Computed values

With harmonic transition-state theory on r2SCAN+rVV10//rev-vdW-DF2, we obtain for *N2H4 + *CH3O → *CH3OH + *NH2NH on the mixed Hf/N-terminated HfN(100) surface (remark: the same calculation in rev-vdW-DF2 missed its lab check on barriers; a lower minimum lies just before the saddle) a log₁₀(k_1/s⁻¹), forward step, per site with θ = 1 for each adsorbed reactant, T = 200 °C of 5.0, a log₁₀(k_1/s⁻¹), forward step, per site with θ = 1 for each adsorbed reactant, T = 300 °C of 6.3 and a log₁₀(k_1/s⁻¹), forward step, per site with θ = 1 for each adsorbed reactant, T = 400 °C of 7.2.

With optB88-vdW//rev-vdW-DF2, we obtain for the breakup of surface-bound SiH2Br2 into an adsorbed SiH2Br fragment and one bromine adatom on the scandium/silicon-terminated (010) face of ScSi (c the shortest axis, b the longest) (remark: not checked against measurements; an adsorbate has partly split; a bond is so stretched that an adsorbate may be little more than its pieces) a reaction energy with each species adsorbed separately of -0.70 eV.

With r2SCAN+rVV10//rev-vdW-DF2, we obtain for the reaction Mo(PhEt)2* → Mo(cyclo[C(CHCH3)CHCHCHCHCH])(PhEt)* + H* on Mo(110) precovered with 4.6 NH per nm² (1.75 nm² cell, PhEt: ethylbenzene) (remark: the same calculation in rev-vdW-DF2 missed its lab check on clean surfaces' barriers; the barrier may be far too high, as the path may not begin at the reactant's lowest pose) a forward activation barrier from the adsorbed reactant of 0.37 eV.

With HSE06, we obtain for the complex formed by a carbon substitutional on oxygen and a scandium substitutional on zirconium in monoclinic ZrO2 (charge 0, spin 1/2, on the O site with 3 Zr at a mean 2.09 Å, about C1 symmetry, nucleus: Zr with 6 O at 2.04 to 2.34 Å and 1 C at 2.41 Å, 2.41 Å from the atom with the most spin) (remark: this charge is never the stable one; the isotropic part lacks core polarization) an axial hyperfine parameter b of ⁹¹Zr (defined by A∥ = a + 2b) of -3.85 MHz.

With PBEsol ΔSCF on r2SCAN geometries, we obtain for an O atom (bonded to 2 Si at 1.64 to 1.66 Å with an angle of 123°; 2.8 Å from the defect's centre; 3.2 Å into the amorphous SiO2 from the electrode's outer plane) at N on O's site (1.5 Å outside the electrode's outer plane) in a stack of Mo(110)/a-SiO2/Mo(110) MIM structure with 1.8 added oxygen atoms per nm² (remark: atoms' shifts narrowly missed their lab check; one small model of the interface; the stack has a lower, rebuilt form) a defect-induced shift in the O 1s binding energy of the same atom of -0.28 eV, an initial-state contribution to the O 1s core-level shift relative to the same atom without the defect of -0.17 eV and a contribution of final-state screening to the oxygen 1s XPS shift compared with the same atom without the defect of -0.11 eV.

With r2SCAN+rVV10//rev-vdW-DF2, we obtain for the reaction H2* + I* → HI* + H* on Al-terminated Al3Ti(110) precovered with 6.4 I per nm² (1.4 nm² cell) (remark: the same calculation in rev-vdW-DF2 missed its lab check on clean surfaces' barriers; the layer has a lower arrangement that the search missed; the surface itself rearranges; a reactant or product has no intact minimum) a reverse barrier referenced to the products adsorbed separately of 0.98 eV.

Calculations on the complex formed by an arsenic substitutional on nitrogen and interstitial nitrogen in wurtzite GaN (net spin 1 μB at charge +2 and 0 μB at charge +1) with r²SCAN (remark: it has rearranged away from the named sites; one charge is never the lowest (negative U); the pair isn't bound at some charges; such barriers missed their lab check, and real ones can be far lower) yield a classical electron capture barrier at charge +2 from the configuration coordinate diagram of 0.42 eV, an electron capture barrier from Marcus theory (initial charge state +2) of 0.54 eV, a classical h⁺ capture barrier (CCD curve crossing, q_initial = +1) of 0.01 eV and a Marcus hole-capture barrier, q = +1 of 0.00 eV.

With HSE06 (partly with r2SCAN force constants) + T-matrix and Boltzmann transport, we obtain for a substitutional tellurium atom in c-Si (neutral) (remark: the same calculation in r2SCAN missed its lab check; rough, as its electronic state depends on the k-points; the force constants are rough) a n_defect for a 10% reduction in κ_L at 300 K of 1.8e+18 cm⁻³ and a n_defect for a 50% reduction in κ_L at 300 K of 3.9e+19 cm⁻³.

Calculations on substitutional nitrogen (N_O) near the interface in an amorphous SiO2-on-InGaZnO4 stack, both layers amorphous (6.5 Å into the amorphous InGaZnO4 from interface 1) with r²SCAN (remark: one site in one model; a metastable level in HSE06; the glass itself may hold the carrier; includes a wider rearrangement of the stack; an unsure charge correction; the same calculation in HSE06 missed its lab check) yield a (+3/+2) charge transition level above the VBM of amorphous InGaZnO4 of 1.11 eV.

With r²SCAN, we obtain for a free-standing [100] NW (diameter 0.47 nm) of cubic ScAl (Pm-3m, No. 221) (3 atoms per repeat, as Al2Sc, 300 K, current along the wire) (remark: not checked against measurements; the relaxation wasn't fully converged; magnetic here, unlike the bulk, perhaps spuriously) a ballistic conductance of 2.50 G₀, a G_ballistic/A of 1.13 ×10¹⁵ S/m², a ballistic conductance per unit area relative to bulk of 2.99, a fraction of bulk conductivity at the same constant scattering time of 3.32 and a G↑/(G↑ + G↓) in the ballistic limit (↑ = majority spin) of 60 %.

With HSE06, we obtain for Be on Ga's site next to O on As's site in zinc-blende GaAs (F-43m) (charge -1, spin 1/2, about Cs symmetry, nucleus: Ga with 4 As at 2.44 to 2.46 Å, 4.06 Å from the atom with the most spin) (remark: this charge is never the stable one; the isotropic part lacks core polarization) a ⁶⁹Ga isotropic hyperfine coupling of 127 MHz and an anisotropic part (A∥ − a_iso)/2 of the ⁶⁹Ga hyperfine interaction of 6.49 MHz.

With r²SCAN, we obtain for GaAs (space group F-43m) doped with 6.9×10²⁰ cm⁻³ Sn occupying 3.12% of the As sublattice (periodic array of neutral dopants, at the undoped r2SCAN lattice, site symmetry -43m) (remark: not checked against measurements) an avg. NN bond length at the Sn atom of 2.552 Å, a shift of Sn away from its nominal lattice site of 0.00 Å and a mean bond distance between the atom to be replaced and its first neighbours in the perfect host crystal of 2.454 Å.